First-principles data

1. Mo2N(001) slab (β phase, Mo/N termination) with MoI3 adsorbed: rev-vdW-DF2 (remark: some starts fell apart, so it may be short-lived) shortest bond from adsorbate Mo to surface N 1.94 Å, shortest bond from adsorbate Mo to surface Mo 2.62 Å, shortest bond from adsorbate I to surface Mo 2.81 Å, longest Mo-I bond length within the adsorbate 3.19 Å